- gallium mononitride, In substituting for Ga neighboring Mn substituting for Ga (InGa–MnGa), charge -1, spin 5/2, about Cs symmetry, nucleus: Ga with 4 N at 1.90 to 1.97 Å, 3.17 Å from the atom with the most spin: DD-PBE0 on HSE06 geometries ⁶⁹Ga quadrupolar coupling constant C_Q -13.2 MHz, integrated spin magnetization in the atom's Voronoi volume 0.007 electrons